Simulation summary

| compound | symmetry | functional | remark | result |
|---|---|---|---|---|
| Cs₂SnSbAs | Ima2, No. 46 | HSE06 | - | theoretical electronic band gap 1.46 eV |
| Cr₃SCl₇ | P3m1, No. 156 | r2SCAN+rVV10 | the magnetic order is undecided | net magnetization 0.82 μB per atom |
| intermetallic La₂CdAl₃ | R-3m, No. 166 | PBEsol, Reuss's bound at 300 K | - | BR (300 K, PBEsol) 65.1 GPa |
| trirutile Cr₂WO₆ | - | PBE | - | shear modulus μ 105 GPa; Young's modulus E 269 GPa |